* Ca2OTe (space group I-42d, No. 122): TM hole effective mass m_h* harmonically averaged over directions 1.842 m0
* Na2Pt2P2S7O (space group Cm, No. 8): WC hole effective mass m_h* harmonically averaged over directions 1.532 m0
* CN2OS2 (space group P212121): rVV10 (remark: doubtful) hole effective mass m_h* harmonically averaged over directions 6.819 m0
* Y2NbVO8 (space group I-4): PBEsol (remark: doubtful) hole effective mass m_h* harmonically averaged over directions 2.552 m0
* In2CrN3 (space group C2/m): HSE06 (remark: doubtful) hole effective mass m_h* harmonically averaged over directions 0.483 m0
* Zn3PBrI2 (space group Pm): rMGGAC hole effective mass m_h* harmonically averaged over directions 0.497 m0
* CuNiGe3O8 (space group Cm, No. 8): r2SCAN+rVV10 (remark: doubtful) hole effective mass m_h* harmonically averaged over directions 6.304 m0
* Ba3Sr3S2Se4 (space group C2): SCAN+rVV10 hole effective mass m_h* harmonically averaged over directions 0.591 m0
* Mg4Hg2Se4TeS (space group Cm, No. 8): HSE06 (remark: doubtful) hole effective mass m_h* harmonically averaged over directions 0.365 m0
* Cs3Br2Cl (space group Cmcm, No. 63): r2SCAN+D4 hole effective mass m_h* harmonically averaged over directions 1.940 m0, highest zone-center phonon frequency of the computed cell 114.6 cm^-1
* Mg4Ta2O9 (space group P6_3/m, No. 176): r2SCAN+D3(BJ)-ATM (remark: doubtful) hole effective mass m_h* harmonically averaged over directions 2.333 m0
* Sb2Te5 (space group Fdd2, No. 43): HSE06 (remark: doubtful) hole effective mass m_h* harmonically averaged over directions 0.543 m0
* Ca2PCl (space group R-3m, No. 166): LDA hole effective mass m_h* harmonically averaged over directions 0.651 m0, Hill-averaged shear modulus G_H 27.36 GPa, polycrystalline Young's modulus (Hill) 67.98 GPa, elastic constant C11 89.40 GPa, elastic constant C12 27.78 GPa
* Y2AlInCl8 (space group P-1, No. 2): v2-sregTM hole effective mass m_h* harmonically averaged over directions 1.567 m0
* Sc4Pt4BiSb3 (space group P-43m, No. 215): PBEsol hole effective mass m_h* harmonically averaged over directions 0.173 m0, Hill-averaged shear modulus G_H 55.98 GPa, polycrystalline Young's modulus (Hill) 145.6 GPa, highest zone-center phonon frequency of the computed cell 255.2 cm^-1, E_mix (ref. ScPtSb and ScPtBi, both F-43m) 1.547 meV atom⁻¹, Poisson's ratio (Voigt–Reuss–Hill average) 0.301
* YInN2 (space group I-42d, No. 122): LDA (remark: doubtful) hole effective mass m_h* harmonically averaged over directions 2.007 m0
* MgHgZn2Te4 (space group P3m1): revTPSS hole effective mass m_h* harmonically averaged over directions 0.201 m0
* HfTiZr2S6Se2 (space group Cm): r2SCAN hole effective mass m_h* harmonically averaged over directions 0.308 m0
* BaAuO4 (space group P-1, No. 2): LDA+U (remark: doubtful) hole effective mass m_h* harmonically averaged over directions 2.327 m0
* K2Al2Po3Te (space group Fmm2, No. 42): r2SCAN+SOC hole effective mass m_h* harmonically averaged over directions 0.396 m0
* MgCd3ZnTe5 (space group R3m): LDA hole effective mass m_h* harmonically averaged over directions 0.165 m0
* AuInAt4 (space group I-4, No. 82): PBEsol hole effective mass m_h* harmonically averaged over directions 0.318 m0, Hill-averaged shear modulus G_H 5.55 GPa, polycrystalline Young's modulus (Hill) 14.07 GPa, elastic constant C11 13.68 GPa, elastic constant C12 6.75 GPa
* YCd2PO6 (space group R-3): PBEsol hole effective mass m_h* harmonically averaged over directions 3.143 m0, Hill-averaged shear modulus G_H 81.07 GPa, polycrystalline Young's modulus (Hill) 212.5 GPa, Poisson's ratio (Voigt–Reuss–Hill average) 0.311, longitudinal acoustic velocity (polycrystalline average) 6.699 km/s
* Pb3HgSe2Te2 (space group R3m): r2SCAN hole effective mass m_h* harmonically averaged over directions 0.533 m0
* Mg5Hg2S6Se (space group Imm2, No. 44): r2SCAN hole effective mass m_h* harmonically averaged over directions 0.639 m0
* BaSrC4 (space group P-1): r2SCAN (remark: doubtful) hole effective mass m_h* harmonically averaged over directions 4.190 m0
* Pb2Zn2S3Se (space group R3m, No. 160): HLE16 hole effective mass m_h* harmonically averaged over directions 1.236 m0
* CsBaCO3F (space group P-6m2, No. 187): LDA (remark: doubtful) hole effective mass m_h* harmonically averaged over directions 4.489 m0
* I8BrCl3 (space group P1, No. 1): HSE06+D3(BJ) (remark: doubtful) hole effective mass m_h* harmonically averaged over directions 1.054 m0
* PbSbO2I (space group P2_1/m, No. 11): PBEsol hole effective mass m_h* harmonically averaged over directions 1.141 m0, Hill-averaged shear modulus G_H 9.69 GPa, polycrystalline Young's modulus (Hill) 26.54 GPa, Poisson's ratio (Voigt–Reuss–Hill average) 0.369, longitudinal acoustic velocity (polycrystalline average) 2.604 km/s, isotropic aggregate V_S 1.188 km/s
* BaSr4N2Te2 (space group C2/m, No. 12): HSE06 (remark: doubtful) hole effective mass m_h* harmonically averaged over directions 2.019 m0
* ScAl4N5 (space group I4/m, No. 87): PBEsol hole effective mass m_h* harmonically averaged over directions 0.510 m0, Hill-averaged shear modulus G_H 192.4 GPa, polycrystalline Young's modulus (Hill) 457.8 GPa, elastic constant C11 481.6 GPa, elastic constant C12 123.4 GPa